DFT results

Task: estimate the PET-OMat-S+D3(BJ) (machine-learned potential) result for a Cd-on-Mn substitution (CdMn) (next to 4 Co and 4 Mn) in cubic Mn-Co-Al compound Mn2CoAl in #216 (site fraction 1/16).
Answer: substitution energy E_sub 2.38 eV

Q: What does DFT-r2SCAN give for the (010) surface of monoclinic zirconium titanium tantalum nitride (Zr3Ti2TaN6) in #12 (slab thickness = 14.0 Å)?
A: The specific surface energy is 2.60 J m-2.

Task: estimate the DFT-HSE06 result for the (001) surface of CrCo4 in I4/m (3.4 Å film) (remark: doubtful: the cells may be in different spin or electronic states, so their differences needn't come from the stated change).
Answer: work function φ 4.31 eV

Task: estimate the HSE06+D3(BJ) result for HfZrVTe2Se4 in P1.
Answer: calculated E_gap 0.00 eV

Task: estimate the DD-RSH-CAM result for BaCoSe2O8 in R-3.
Answer: calculated maximum gap around the Fermi energy 6.616 eV, calculated energy gap between occupied and unoccupied states 6.616 eV and largest local magnetic moment (spin contribution) 2.811 μB

Q: What does DFT-PBEsol give for triclinic BaGe7As6P6 in #2?
A: The ΔH_f is -0.15 eV per atom.

Task: estimate the DFT-r2SCAN result for the (100) surface of tetragonal Ti-Pt-Ni compound Ti2PtNi2 in #127 (slab thickness = 13.4 Å).
Answer: specific surface energy 2.44 J m-2

Q: What does DFT-HSE06 give for LiScTi2O6 in R3?
A: The calculated maximum gap around the Fermi energy is 4.936 eV and the calculated energy gap between occupied and unoccupied states is 4.936 eV.

Task: estimate the DFT-r2SCAN result for Au substituting for Fe (site 2 of 4) in Fe13Ge3 in Pm-3m (1 in 26).
Answer: substitution energy E_sub 1.36 eV

Task: estimate the DFT-HSE06 result for monoclinic Ti-Nb-W-Al compound TiNbWAl9 in #8.
Answer: mean density of states in a window of roughly ±0.4 eV centred on E_F 0.139 states/eV per atom

Task: estimate the AM05 result for neutral antisite Al on the Ni sublattice (AlNi) in orthorhombic Co-Ni-Ag-Al compound Co2NiAgAl4 in #65 (supercell size: 32 atoms, reference: pure elements) (remark: doubtful: it includes the strain energy of another functional's geometry).
Answer: energy of formation 1.83 eV

Q: What does HISS give for the (110) surface of tetragonal lithium aluminum telluride (LiAlTe2) in #122 (slab thickness = 15.7 Å)?
A: The VBM depth below vacuum is 6.52 eV.